rev-vdW-DF2 gives the reaction CH2CCHC* → CH2C* + CHC* on Ir(111) (remark: this method missed its lab check) a reaction barrier measured from the adsorbed reactant of 1.46 eV.

RPBE//rev-vdW-DF2 gives CH₂CH* → C₂H₂* + H* on Ru(101̄5) a reaction barrier measured from the adsorbed reactant of 0.32 eV.

RPBE//rev-vdW-DF2 gives scission of surface-bound Rh(C₂H₄)(CO)₂ into surface-bound Rh(CO)₂ and C₂H₄ on Rh(111) (remark: DFT didn't follow the whole path) a reaction barrier measured from the adsorbed reactant of 0.90 eV.

RPBE//rev-vdW-DF2 gives the reaction BH2OH* → BH2* + OH* on W(110) a reaction barrier measured from the adsorbed reactant of 0.72 eV and an apparent activation barrier, referenced to the gas-phase reactant of -0.94 eV.

r2SCAN+rVV10//rev-vdW-DF2 predicts that the reaction CH3CCH2* → CH2CCH2* + H* on Al/Ir-terminated IrAl(110) (remark: the same calculation in rev-vdW-DF2 missed its lab check) has a reaction barrier measured from the adsorbed reactant of 0.69 eV.

rev-vdW-DF2 gives the reaction MoHCp2* → MoH(Cp)* + (Cp)* on Si-terminated tetragonal MoSi2(112) (remark: this method missed its lab check) a reaction barrier measured from the adsorbed reactant of 0.94 eV.

optB88-vdW//rev-vdW-DF2 predicts that the reaction Mo(CH3C(CH2)(CH3)N)((CH3)3CN)* → Mo((CH3)3CN)* + CH3C(CH2)(CH3)N* on Mo(111) (remark: the same calculation in rev-vdW-DF2 missed its lab check) has a reaction barrier measured from the adsorbed reactant of 1.26 eV.

r2SCAN+rVV10//rev-vdW-DF2 gives the reaction Co(iPr-amd)2* → Co(iPr-amd)* + iPr-amd* on Al/Co-terminated CoAl(110) (iPr-amd: N,N'-diisopropylacetamidinate) (remark: the same calculation in rev-vdW-DF2 missed its lab check; the energy of spin polarization is rev-vdW-DF2's; the program warned about an electronic state; the saddle has no imaginary mode on a rigid slab; may be off by tenths of an eV, from the treatment of spin; may be bound too weakly, as this method favours another spin; may be too high, as its change with spin is borrowed; DFT didn't follow the whole path; the slab's lower magnetic state isn't used) a reaction barrier measured from the adsorbed reactant of 0.31 eV.

rev-vdW-DF2 gives the reaction CHNH2* → NH2* + CH* on Cu(111) (remark: this method missed its lab check) a reaction barrier measured from the adsorbed reactant of 1.34 eV.

optB88-vdW//rev-vdW-DF2 predicts that the reaction Co(iPr-amd)2* → Co(iPr-amd)* + iPr-amd* on Co/Si-terminated CoSi(100) (iPr-amd: N,N'-diisopropylacetamidinate) (remark: the same calculation in rev-vdW-DF2 missed its lab check; close to its periodic image, so may depend on the cell's size; the barrier may be far too high, as the path may not begin at the reactant's lowest pose; only an estimate, as no saddle converged) has a reaction barrier measured from the adsorbed reactant of 1.33 eV.

r2SCAN+rVV10//rev-vdW-DF2 gives the reaction Ru(dmbd)(CO)* → Ru(dmbd)* + CO* on Ru/Si-terminated CsCl-type RuSi(110) (dmbd: 2,3-dimethylbutadiene) (remark: the same calculation in rev-vdW-DF2 missed its lab check) a reaction barrier measured from the adsorbed reactant of 0.64 eV.

r2SCAN+rVV10//rev-vdW-DF2 gives the reaction Mo(C6H6)* → Mo* + C6H6* on Mo/N-terminated β-Mo2N(001) (remark: the same calculation in rev-vdW-DF2 missed its lab check; DFT didn't follow the whole path) a reaction barrier measured from the adsorbed reactant of 0.67 eV.

rev-vdW-DF2 gives the decomposition of surface-bound SiCl₃N(CH₃)₂ to surface-bound N(CH₃)₂ and SiCl₃ on silicon-terminated NbSi₂(101̄2) (remark: this method missed its lab check) a reaction barrier measured from the adsorbed reactant of 1.13 eV and an apparent activation barrier, referenced to the gas-phase reactant of 0.41 eV.

r2SCAN+rVV10//rev-vdW-DF2 predicts that the decomposition of adsorbed SiCl₃N(C(CH₃)(NCH₃))(CH₃) to adsorbed SiCl₂N(C(CH₃)(NCH₃))(CH₃) and an adsorbed chlorine atom on the silicon-terminated (111) surface of NiSi₂ (remark: the same calculation in rev-vdW-DF2 missed its lab check; a lower, chelated state may have been missed; the saddle is mainly another motion than the bond's breaking) has a reaction barrier measured from the adsorbed reactant of 0.34 eV.

optB88-vdW//rev-vdW-DF2 predicts that the reaction SiC* → C* + Si* on Al-terminated θ-CuAl2(001) (remark: the same calculation in rev-vdW-DF2 missed its lab check; the saddle has no imaginary mode on a rigid slab) has a reaction barrier measured from the adsorbed reactant of 0.58 eV.

optB88-vdW//rev-vdW-DF2 gives the dissociation of adsorbed CCCCC to adsorbed CCCC and C on the Al termination of γ-TiAl(110) (remark: the same calculation in rev-vdW-DF2 missed its lab check; the saddle has no imaginary mode on a rigid slab) a reaction barrier measured from the adsorbed reactant of 1.70 eV.

optB88-vdW//rev-vdW-DF2 gives breakdown of CH₂C(CH)CH₂ already adsorbed on Al/Rh-terminated RhAl(110) into CH₂CCH₂* and CH* (remark: the same calculation in rev-vdW-DF2 missed its lab check; the saddle has no imaginary mode on a rigid slab) a reaction barrier measured from the adsorbed reactant of 0.87 eV.

r2SCAN+rVV10//rev-vdW-DF2 gives SiBrI₃* → SiI₃* + Br* on the Si-terminated tetragonal WSi₂(112) surface (remark: the same calculation in rev-vdW-DF2 missed its lab check; an adsorbate has partly split; the barrier may be far too high, as the path may not begin at the reactant's lowest pose; the saddle is mainly another motion than the bond's breaking; further bonds break past the saddle) a reaction barrier measured from the adsorbed reactant of 1.02 eV.

RPBE//rev-vdW-DF2 predicts that CH* → C* + H* on the Si-terminated (110) surface of Mo₃Si has a reaction barrier measured from the adsorbed reactant of 1.41 eV.

optB88-vdW//rev-vdW-DF2 gives SiH₄* decomposition to SiH₃* + H* on the Si termination of C49-TiSi₂(021) in the a < c < b cell setting (remark: the same calculation in rev-vdW-DF2 missed its lab check) a reaction barrier measured from the adsorbed reactant of 0.15 eV and an apparent activation barrier, referenced to the gas-phase reactant of -0.06 eV.

optB88-vdW//rev-vdW-DF2 gives the reaction Ti(CH3NCH2)(N(CH3)2)3* → Ti(N(CH3)2)3* + CH3NCH2* on Al-terminated Al3Ti(110) (remark: the same calculation in rev-vdW-DF2 missed its lab check; the barrier may be too low, as DFT didn't follow the whole path) a reaction barrier measured from the adsorbed reactant of 0.63 eV.

rev-vdW-DF2 predicts that the reaction Al(CH3CH(CH2)CH3)2I* → Al(CH3CH(CH2)CH3)I* + CH3CH(CH2)CH3* on Al/Sc-terminated Al3Sc(111) (remark: this method missed its lab check; an adsorbate has partly split) has a reaction barrier measured from the adsorbed reactant of 0.71 eV.

optB88-vdW//rev-vdW-DF2 gives the reaction Al(C2H5)(Cp)* → Al(Cp)* + C2H5* on Al/Ni-terminated NiAl(110) (remark: the same calculation in rev-vdW-DF2 missed its lab check) a reaction barrier measured from the adsorbed reactant of 0.33 eV.

optB88-vdW//rev-vdW-DF2 predicts that the reaction CHCHCHCHCH* → CHCHCCHCH* + H* on Ni-terminated δ-Ni2Si(100) (axes b < a < c) (remark: the same calculation in rev-vdW-DF2 missed its lab check) has a reaction barrier measured from the adsorbed reactant of 0.97 eV.